DFT results

Mn2FeO3 (space group P2, #3) by r²SCAN+U => magnetization M 0.00 μB per atom
SiB4O8 (space group Pmn2_1, #31) by r²SCAN => magnetization M 0.00 μB per atom
Li2Ba3Te2F4 (space group I4/mmm, #139) by r²SCAN => magnetization M 0.00 μB per atom
TiTaReOs (space group F-43m, #216) by HSE => magnetization M 0.00 μB per atom